| crystal | symmetry | system | theory | remark | result |
|---|---|---|---|---|---|
| CsNbO3 (cesium niobate) | R3m, no. 160 | - | r²SCAN | - | calculated minimum direct band gap 4.040 eV |
| CH3F2NOS | P-1, no. 2 | (100) in-plane biaxial strain of -1% | r2SCAN+D4 | - | calculated minimum direct band gap 5.731 eV |
| LaAsO4 | I41/amd | -1% biaxial strain in the (001) plane | HSE | - | strain perpendicular to the (001) plane 0.682 % |
| C16H11BrO | P1, no. 1 | - | rVV10 | without LO-TO splitting | ω_max(Γ) 3149 1/cm |